Simulation summary

Crystal & Symmetry & System & Functional & Remark & Result \\
\hline
Zr-Cu-Al compound ZrCuAl & P$\bar{6}$2m & - & EAM (force field) & doubtful: it relaxed to a cell whose proportions differ from the given one's by over 8% & shear modulus (Hill average) 32.73 GPa; Young's modulus (Hill average) 89.88 GPa; elastic constant C11 157.1 GPa; elastic constant C12 104.4 GPa; elastic constant C13 100.5 GPa; elastic constant C33 139.4 GPa \\
lanthanum cobalt germanide La$_2$CoGe$_2$ & C2/m & neutral La vacancy (VLa) (11-fold site), supercell of 30 atoms & HSE06 & - & density of states within about 0.4 eV of the Fermi level 0.529 states/eV per atom \\
Mg-Rh-Ni compound Mg$_4$RhNi & I422 & - & MACE-MPA-0 (machine-learned potential) & without LO-TO splitting & highest zone-center phonon frequency 279 cm⁻¹ \\
alpha-nickel molybdate & C2/m & substitutional Zr impurity at the Mo site (ZrMo) (site 2 of 2), 1 out of 4 & r²SCAN+rVV10 & - & calculated gap between filled and empty levels 0.362 eV \\
Ti-Ni-Cu compound Ti$_2$Ni$_3$Cu$_3$ & R32 & (10$\bar{1}$0)-oriented surface, d$_{slab}$ = 9.8 Å & HSE06 & - & density of states within about 0.2 eV of the Fermi level 0.394 states/eV per atom \\
Ti2WMoSe8 & Imm2 & Pb substituting for Ti, 1 in 4 & rVV10 & - & substitution energy 4.21 eV \\
vanadium boride VB$_3$ & C2/m & (001)-oriented surface, d$_{slab}$ = 16.5 Å & r²SCAN & - & mean distance to the nearest neighbour 1.838 Å; distance between the film's outermost nuclei 14.85 Å; shortest distance between two atoms 1.702 Å \\
Ba2PdCuAl6 & R-3m & Sr substituting for Ba, 1 in 8 & PBEsol & - & density of states within about 0.4 eV of the Fermi level 0.314 states/eV per atom \\